{"compound": "monoclinic NaTeF5", "space_group": "Cm, No. 8", "method": "GW (G0W0@r2SCAN)", "calculated band gap [eV]": 9.1}
{"compound": "O3c vacancy with Nb and Sr neighbors in HfO2 under Δμ(O) = −1 eV", "method": "VASP (PBEsol, Makov-Payne)", "trap depth of the first electron [eV]": 1.54, "optical depth of the first trapped electron [eV]": 2.44, "U (correlation energy) [eV]": 0.478, "E_bind [eV]": 1.98}
{"compound": "orthorhombic AlTl2Se2Br", "space_group": "Cccm, No. 66", "method": "r2SCAN+rVV10", "cell volume per atom [A^3/atom]": 29}
{"compound": "trigonal Y2O2S (01-11)", "method": "r2SCAN", "surface energy per unit area [J/m^2]": 0.8}
{"compound": "CrB-type IrTh", "method": "PBEsol", "cell volume per atom [A^3/atom]": 23}
{"compound": "GdP", "space_group": "Fm-3m", "method": "r2SCAN", "calculated band gap [eV]": 0.0}
{"compound": "tetragonal ZnCuPt2", "space_group": "I4/mmm, No. 139", "system": "Vac_Zn[0] center", "method": "r2SCAN", "ΔM_tot per vacancy [Bohr magnetons]": 0.00}
{"compound": "ilmenite-type MgNaCl3 (0001)", "method": "r2SCAN+rVV10", "surface energy per unit area [J/m^2]": 0.3}